First-principles data

[PET-OMat-S (machine-learned potential)] Ag4Co (Ibam), +1.5% uniaxial strain along [100]: E(ε) − E(0) = 0.532 meV atom⁻¹, σ_uniaxial (tensile > 0) = 0.680 GPa
[r2SCAN meta-GGA] tetragonal In4GaP5 (I-4): volumetric mass density = 4.632 g cm⁻³, mean NN distance = 2.461 Å, length of lattice vector a = 9.182 Å, cell length c = 5.815 Å, average nearest-neighbor distance at the 4-coordinate P site = 2.518 Å